{"compound": "amorphous In-Zn oxide (In:Zn = 1:1)", "system": "O atom (bonded to 2 In and 1 Zn; 1.47 Å from the defect) at interstitial H (charge +1; as a hydroxyl; nearest metals Zn at 2.2 Å, Zn at 2.3 Å, In at 2.4 Å, Zn at 2.8 Å and In at 2.9 Å)", "method": "r2SCAN", "remark": "not checked against measurements; a learned potential made the glass; without the cell's charged background, about 0.2 eV higher per unit of positive charge; with the core hole its sign may differ", "initial-state oxygen 1s core-electron binding energy minus its mean value in the film without defects [eV]": -0.24, "O 1s BE shift (initial state only, same atom, defective minus pristine) [eV]": 0.54}
{"compound": "L12 Al3Li(111) with a flat, clean surface", "system": "primitive surface cell", "method": "r2SCAN", "remark": "not checked against measurements", "fraction of electron reflection that is interband": 0.35}
{"compound": "monoclinic HfO2", "space_group": "P21/c", "system": "Mg on Hf's site, net spin 1 μB at charge -1 and 0 μB at charge -2", "method": "HISS", "remark": "one charge is never the lowest (negative U)", "configuration-coordinate difference ΔQ between the q = -1 and q = -2 equilibrium geometries [amu^½ Å]": 3.26, "largest atom displacement on changing charge state, -1/-2 [Å]": 0.17}
{"compound": "adsorbed layer of OH on Si-terminated TaSi2(10-12)", "system": "1.53 nm² cell", "method": "rev-vdW-DF2", "remark": "the surface itself rearranges", "work function of the adsorbate-covered surface at 9.8 per nm² [eV]": 3.74, "mean net charge per adsorbate from Bader analysis, coverage 9.8 per nm² [e]": -0.80, "work function of the adsorbate-covered surface at 11.8 per nm² [eV]": 3.71, "mean net charge per adsorbate from Bader analysis, coverage 11.8 per nm² [e]": -0.80}
{"compound": "β-phase Si3N4 (0001) surface with areal densities of 6.0 NH2/nm² and 6.0 NH/nm²", "system": "band of the rock of NH2 bonded to Si (the lower in wavenumber of 2 such; one mode per cell) at the reacting site after the step N-MoF5* + N2H4 → N-MoF4(NHNH2)* + HF (earlier: MoF6 binds at N-H and loses F as HF; one surface proton had also moved), 1.5 nm² cell", "method": "PBEsol", "remark": "not checked against measurements; the product may have lower forms; less sure, as it couples to atoms that were held; rough, from few k-points", "IR intensity per cell summed over both in-plane directions [km/mol]": 78}
{"compound": "B at the Cu/TiN coincidence phase boundary with (111) planes facing each other and N-terminated TiN", "system": "most stable site, one solute atom per 0.66 nm², matched at 4:3 surface cells, rotated by 30°, TiN strained by -2.4% and -2.4%", "method": "r2SCAN", "remark": "an idealized interface, with no sites tried inside the TiN", "nearest N neighbour distance from the B solute [Å]": 1.50, "Bader charge on the B solute atom [e]": 2.05, "volume of the Voronoi polyhedron around the B solute [Å3]": 7.9}
{"compound": "bare (110) face of NiAl", "system": "surface Al atom (bonded to 6 Ni and 4 Al, and to O of the adsorbate; 0.1 Å above the adsorbate-free surface's top heavy atom; one of 2 alike) beside intact adsorbed W(CO)6, coverage 1.08 per nm²", "method": "r2SCAN on r2SCAN+rVV10 geometries", "remark": "at best metastable, as a reacted form is lower", "net Bader charge of the aluminum atom in the ground state [e]": 1.83, "final-state partial charge on Al from Bader analysis, including the charge of the core hole [e]": 0.48}
{"compound": "amorphous Si2N2O", "system": "reaction Si-O + H2O → Si-OH + H-O of one molecule with one Si-O bond, at one 1.67 Å bond picked for a low product, with the attacked Si bonded to 2 O and 2 N, and the leaving O to 2 Si at an angle of 89° to the bond", "method": "r2SCAN+rVV10", "remark": "this method missed its lab check on reaction energies; a learned potential made the glass; other bonds change too", "reaction Gibbs energy at 25 °C and 1 bar partial pressure of each gas [eV]": -0.35, "reaction Gibbs energy at 400 °C and 1 bar partial pressure of each gas [eV]": 0.28, "reaction Gibbs energy at 900 °C and 1 bar partial pressure of each gas [eV]": 1.07}